First-principles data

Crystal & Space group & Method & Remark & Result \\
\hline
KRuTeO6 & P312 & SevenNet-0 (machine-learned potential) & not the ground state & shear modulus (Hill average) 18.81 GPa; Young's modulus (Hill average) 49.52 GPa; elastic constant C11 115.1 GPa; elastic constant C12 65.68 GPa; elastic constant C13 18.55 GPa; elastic constant C33 43.06 GPa \\
monoclinic ordered GaP0.125As0.75Sb0.125 & Cm & GGA-PBEsol & - & shear modulus (Hill average) 41.60 GPa; Young's modulus (Hill average) 103.5 GPa; Poisson's ratio (Hill average) 0.244; Vickers hardness (empirical estimate) 6.282 GPa \\
tetragonal NaZnHgGaO4 & I-4 & MACE-MPA-0+D3(BJ) (machine-learned potential) & - & shear modulus (Hill average) 27.06 GPa; Young's modulus (Hill average) 73.88 GPa; highest zone-centre vibration of the computed cell 594.8 cm⁻¹; energy of mixing from NaHg2GaO4 and NaZn2GaO4 in the I-42m structure -9.724 meV/atom; Poisson's ratio (Hill average) 0.365; longitudinal speed of sound in a polycrystal 4.500 km/s \\
rhombohedral Mg4Au2In & R-3m & MACE-MPA-0 (machine-learned potential) & - & shear modulus (Hill average) 17.27 GPa; Young's modulus (Hill average) 46.01 GPa; elastic constant C11 82.39 GPa; elastic constant C12 48.68 GPa; elastic constant C13 25.95 GPa; elastic constant C33 58.93 GPa \\